compound & space group & theory & result \\
\hline
orthorhombic VCoRuPt & Pmmm & r²SCAN & V magnetic moment -1.20 μ_B; Co magnetic moment 1.87 μ_B; Ru magnetic moment 0.95 μ_B; Pt magnetic moment 0.11 μ_B \\
monoclinic CsUBS4 & P21/m & r²SCAN & U magnetic moment 1.92 μ_B \\
RbBa2Os3O12 & R-3m & r²SCAN & Os magnetic moment 0.13 μ_B \\
triclinic Rb2MoBrCl6 & P1 & r2SCAN+U+rVV10 & Mo magnetic moment 1.27 μ_B; Br magnetic moment -0.39 μ_B \\